Simulation summary

Within PBE, a (110)-oriented surface of cubic VNiSi in F-43m (t_film = 3.9 Å) is found to have a mean distance to the nearest neighbour of 2.272 Å, a distance between the film's outermost nuclei of 1.956 Å and a shortest distance between two atoms of 2.230 Å.

A thin film exposing the (100) face of InBi (thickness ~12 Å, P replacing the outermost Bi atoms) was studied in PBEsol, where its mean distance to the nearest neighbour equals 2.804 Å, its height between the outermost atoms equals 9.251 Å and its distance from a replaced site to the nearest atom of the rest of the film equals 2.605 Å.

A (11-20)-oriented surface of rhombohedral YTaC2 in R-3m (t_film = 9.7 Å) was studied in LDA, where its mean distance to the nearest neighbour equals 2.158 Å, its distance between the film's outermost nuclei equals 8.366 Å and its shortest distance between two atoms equals 2.028 Å.

Within PBEsol, the (11-20) surface of WP in P-6m2 (11.3 Å film) is found to have a mean distance to the nearest neighbour of 2.424 Å, a distance between the film's outermost nuclei of 10.04 Å and a shortest distance between two atoms of 2.364 Å.

A two-dimensional crystal of CdI2-type MgBr2 (4-layer) was studied in PBE+D3(BJ), where its mean distance to the nearest neighbour equals 2.673 Å, its height between the outermost atoms equals 21.84 Å and its mean spacing of the layers equals 6.269 Å.

Within PBE, a (11-20)-oriented surface of rhombohedral ordered Hg0.8Zn0.2Se in R3m (t_film = 8.7 Å) is found to have a mean distance to the nearest neighbour of 2.575 Å, a distance between the film's outermost nuclei of 7.204 Å and a shortest distance between two atoms of 2.430 Å.

A (110)-oriented surface of zinc-blende ZnS (t_film = 15.4 Å) was studied in r2SCAN, where its mean distance to the nearest neighbour equals 2.299 Å, its distance between the film's outermost nuclei equals 13.59 Å and its shortest distance between two atoms equals 2.251 Å.

Within PBEsol, a (100)-oriented surface of costibite CoSbS in Pmn2_1 (t_film = 8.9 Å) is found to have a mean distance to the nearest neighbour of 2.232 Å, a distance between the film's outermost nuclei of 7.216 Å and a shortest distance between two atoms of 2.077 Å.

Within r2SCAN, a (100)-oriented surface of tetragonal LaScGe in I4/mmm (t_film = 8.6 Å) is found to have a mean distance to the nearest neighbour of 2.931 Å, a distance between the film's outermost nuclei of 7.317 Å and a shortest distance between two atoms of 2.772 Å.

Within PBEsol, a (11-20)-oriented surface of hexagonal Si2CGe in P6_3mc (t_film = 8.6 Å) is found to have a mean distance to the nearest neighbour of 2.008 Å, a distance between the film's outermost nuclei of 8.453 Å and a shortest distance between two atoms of 1.814 Å.

A (110)-oriented surface of CdTe (t_film = 11.7 Å) was studied in PBE, where its mean distance to the nearest neighbour equals 2.826 Å, its distance between the film's outermost nuclei equals 9.780 Å and its shortest distance between two atoms equals 2.803 Å.

Within PBE, a (010)-oriented surface of monoclinic MgBe3O4 in Cm (t_film = 5.7 Å) is found to have a mean distance to the nearest neighbour of 1.618 Å, a distance between the film's outermost nuclei of 4.643 Å and a shortest distance between two atoms of 1.534 Å.

Within PBEsol, the (10-10) surface of RhCo in P63/mmc (4.5 Å film) is found to have a mean distance to the nearest neighbour of 2.454 Å, a distance between the film's outermost nuclei of 3.249 Å and a shortest distance between two atoms of 2.408 Å.

Within PBE, the (010) surface of Ga2AlPAs2 in Imm2 (18.0 Å film) is found to have a mean distance to the nearest neighbour of 2.417 Å, a distance between the film's outermost nuclei of 16.47 Å and a shortest distance between two atoms of 2.359 Å.

A thin film exposing the (001) face of BaCl2 (thickness ~9 Å, Br replacing the outermost Cl atoms) was studied in PBEsol, where its mean distance to the nearest neighbour equals 3.045 Å, its height between the outermost atoms equals 8.413 Å and its distance from a replaced site to the nearest atom of the rest of the film equals 3.150 Å.

Within PBEsol, a (110)-oriented surface of tetragonal SrCaPBr in P4/mmm (t_film = 9.2 Å) is found to have a mean distance to the nearest neighbour of 2.921 Å, a distance between the film's outermost nuclei of 6.245 Å and a shortest distance between two atoms of 2.917 Å.